CsMo6Se7 in R-3, (21-31) surface | r2SCAN meta-GGA | surface energy 0.26 J/m2
Ho2Hg intermetallic in I4/mmm | rev-vdW-DF2 (remark: with spin-orbit coupling) | energy above competing phases 74 meV/atom
Cs2MnTe2 in Ibam | r2SCAN+rVV10 | energy of formation -1.12 eV/atom
Th2S3-type Ti2O3 | r2SCAN, quasi-harmonic to first order | mean linear thermal expansion at 300 K by r2SCAN 7.4 10⁻⁶/K | mean linear thermal expansion from 300 to 1000 K by r2SCAN 9.2 10⁻⁶/K | mean Grüneisen parameter at 300 K by r2SCAN 1.68 | thermal pressure coefficient at 300 K by r2SCAN 5.54 MPa/K; vs measured: Ti2O3 (R-3c): linear thermal expansion coefficient 26 10⁻⁶/K (along c, 283 to 333 K), Grüneisen parameter 1.13
strontianite (SrCO3), (210) face | r2SCAN meta-GGA | surface energy 0.55 J/m2
pyrochlore La2Hf2O7 in Fd-3m | G0W0 from r2SCAN (with r2SCAN's spin-orbit coupling added) | calculated least direct gap by G0W0 with spin-orbit coupling 6.40 eV | calculated excess of the least direct gap over the band gap by G0W0 with spin-orbit coupling 0.00 eV
LiVF3 (lithium vanadium fluoride) in R3c, (11-26) face | r2SCAN+U (remark: may be polar) | surface energy 0.93 J/m2
chalcopyrite AgGaSe2 in I-42d | G0W0 from r2SCAN (with r2SCAN's spin-orbit coupling added) | calculated least direct gap by G0W0 with spin-orbit coupling 1.46 eV | calculated excess of the least direct gap over the band gap by G0W0 with spin-orbit coupling 0.00 eV
thiospinel CuIr2S4 in Fd-3m, wavelength: 633, thickness: 10 | r2SCAN+rVV10 | least plasma energy over polarisations 2.29 eV | ratio of the second-greatest to the greatest of the three principal plasma energies 1 | width of the clear window above the lowest plasmon 0.00 eV | reflectance at 633 nm 33 % | plasmonic quality −ε1/ε2 at 633 nm 0.00 | lightness L* 66
Y2NiZn intermetallic in Amm2 | r2SCAN meta-GGA | energy of formation -0.34 eV/atom
BaSrNBr in R3m | a calculation of effective masses (r2SCAN on HSE06's structure, without spin-orbit coupling) | distance from the electrons' edge to the other spin's 0.00 eV | electrons' distance to the next band at their edge 2.23 eV | holes' least distance to the next band, among the states near their edge 0.06 eV | hole mass in the lightest direction 6.22 mₑ | distance from the holes' edge to the other spin's 0.00 eV | holes' distance to the next band at their edge 0.19 eV
Ca2FeNbO6 (calcium iron niobium oxide) in P2_1/c | r2SCAN meta-GGA | largest atomic moment 3.92 μB | magnetisation 0.00 T | lead of parallel spins over the best other order -30 meV per magnetic atom